Ge4SSeTe2 (P2/m, monoclinic) / r²SCAN (remark: doubtful: it includes the strain energy of another functional's geometry) / energy of formation -0.04 eV per atom
ordered Sr0.5Ca0.5O (Pnma, orthorhombic) / GGA-PBE (remark: doubtful: it includes the strain energy of another functional's geometry) / energy of formation -2.72 eV per atom
Pb6ZnS7 (R-3m, rhombohedral) / LDA (remark: doubtful: it includes the strain energy of another functional's geometry) / energy of formation -0.58 eV per atom
LaTiSO6 (P312, trigonal) / GGA-PBE / energy of formation -2.20 eV per atom
NaSrNbBiO6 (F-43m, cubic) / MACE-MPA-0 (machine-learned potential) / energy of formation -2.19 eV per atom
V7Cr2Ni6 (P2/m) / GGA-PBE / energy of formation -0.14 eV per atom
In8Te2Se3S3 (Pm) / PET-MAD-S 1.6+D3(BJ) (machine-learned potential) / energy of formation -0.64 eV per atom
BiSbSe3 (Pnma, orthorhombic) / MACE-MPA-0 (machine-learned potential) / energy of formation -0.33 eV per atom
GaB5N4Sb2 (Amm2) / SevenNet-l3i5 (machine-learned potential) (remark: doubtful: it includes the strain energy of another functional's geometry) / energy of formation 0.03 eV per atom
YScAl2O6 (P21/c, monoclinic) / GGA-PBEsol / energy of formation -3.19 eV per atom
SrMgCuSb2 (P3m1, trigonal) / GGA-PBE / energy of formation -0.44 eV per atom
zinc-blende Sn0.5Ge0.5 / GGA-PBEsol / energy of formation 0.03 eV per atom
cesium tetrafluoroaluminate (I-4m2, tetragonal) / SevenNet-l3i5 (machine-learned potential) / energy of formation -3.33 eV per atom
Ag2FCl (P4/mmm) / GGA-PBE (remark: doubtful: it includes the strain energy of another functional's geometry) / energy of formation -0.64 eV per atom
NbRuCo3Cu3 (P-4m2, tetragonal) / GGA-PBE (remark: doubtful: it includes the strain energy of another functional's geometry) / energy of formation 0.20 eV per atom
ReMoO6 (Cmmm, orthorhombic) / WC (remark: doubtful: it includes the strain energy of another functional's geometry) / energy of formation -1.80 eV per atom